At the DD-PBE0 level, interstitial O in a-InGaZnO4 at a reduced density of 5.24 g/cm³ (site with a peroxide configuration at q = 0, one O bonded to two In (2.18, 2.21 Å), the other to Ga (1.96 Å) and In (2.22 Å)) (remark: a learned potential made the glass; not checked against measurements, and a related check on crystals missed; a single hole may be bound too weakly; one site in one model; a lower form of another sort isn't counted) shows an effective correlation energy U of -1.19 eV.